First-principles data

PBEsol predicts that the band of the C-C stretch of CH bonded to two C and Ru (mixed with the bend of CH bonded to two C and Ru; the higher in wavenumber of 2 such; 2 modes per cell) at the reacting site before the step O-Ru(C5H5)* + H2O + H2O → O-Ru(OH)* + CpH + H2O (earlier: RuCp2 binds at O-H and loses Cp as CpH) on α-cristobalite SiO2(101) with 4.9 single silanols per nm² (1.6 nm² cell) (remark: such values missed their lab check in r2SCAN+rVV10) has a harmonic band position averaged over modes with intensities as weights of 1352 cm^-1.